Calculated properties

tetragonal BaCaMg₆La₄ (space group I4/mmm)
functional: DFT (PBEsol)
incompressibility: 30 GPa

trigonal Li₂SrCaAs₂ (space group P3̄m1)
functional: PET-MAD-S 1.6 (machine-learned potential)
modulus of rigidity (Hill average): 36.46 GPa
modulus of elasticity (Hill average): 85.67 GPa
C11: 104.2 GPa
C12: 19.86 GPa
C13: 22.16 GPa
C33: 66.09 GPa

trigonal ZrSnS₃Se (space group P3m1)
functional: HSE06 hybrid DFT
theoretical smallest direct gap: 1.944 eV

orthorhombic Sn₄CGe₃ (space group Amm2)
functional: MS1
remark: doubtful: it includes the strain energy of another functional's geometry
formation energy from the elements: 0.5 eV/atom

orthorhombic Rb₂TaNbO₆ (space group Imm2)
functional: HSE06+BSE
electron–hole binding energy of the lowest direct excitonic state: 0.447 eV
BSE refractive index at 589 nm: 2.292

tetragonal RuPtCoNi₅ (space group P4/mmm)
functional: DFT (PBEsol)
minimum optical phonon frequency ω_min at the Γ point (imaginary modes negative): 112.9 cm-1

rhombohedral KN₃ (potassium azide) (space group R3̄m)
functional: DFT (PBEsol)
electron effective mass: 1.09 m_e

orthorhombic LiO₂Cl (space group Cmcm), at p = 2 GPa
functional: HSE06+D3
theoretical smallest direct gap: 5.282 eV

rhombohedral LaNi₂Mg (space group R3̄m)
functional: PBEsol+DMFT
max. long-lived d moment (PM state): 0.063 μB
largest instantaneous d-electron local moment: 0.955 μB
QP mass enhancement: 1.262

tetragonal Cs₂GeCl₄Br₂ (space group I4/mmm)
functional: r2SCAN meta-GGA
remark: without LO-TO splitting
ω_max(Γ): 284 cm-1

Ag3Co3SeS5 (space group Cm)
functional: r2SCAN meta-GGA
density: 5.808 g cm⁻³
average nearest-neighbor distance: 2.287 angstrom
cell parameter a: 5.852 angstrom
lattice parameter b: 10.13 angstrom
c-axis length: 7.397 angstrom
conventional unit cell angle β: 105.3 deg

rhombohedral AlP₃ (space group R3̄m)
functional: optPBE-vdW
C33: 92.22 GPa
C44: 22.13 GPa
Hill-averaged Poisson ratio: 0.261
longitudinal acoustic velocity (polycrystalline average): 6.419 km s⁻¹
vt (polycrystal): 3.651 km s⁻¹
elastic Debye temperature θD: 464.3 K